Task: estimate the PBEsol with ACBN0's U's result for CsAlI4 (P2_1/c, #14).
Answer: calculated energy gap E_g at the ACBN0 level 5.10 eV